Simulation summary

compound	symmetry	method	remark	result
KNaTaNbO6	Pmm2	vdW-DF2	doubtful	hole mass (harmonic mean over directions) 1.641 m_e
trigonal N₂PbSi	P3m1	PBE+D3	-	hole mass (harmonic mean over directions) 0.426 m_e
monoclinic ordered Sc₁.₅Al₀.₅YN₃	C2	DFT (r2SCAN)	-	hole mass (harmonic mean over directions) 0.427 m_e; shear modulus (Hill average) 116.8 GPa; Young's modulus (Hill average) 286.0 GPa; highest zone-centre vibration of the computed cell 644.2 cm⁻¹
orthorhombic Al₂CdO₄	Cmcm	DFT (PBEsol)	-	hole mass (harmonic mean over directions) 1.465 m_e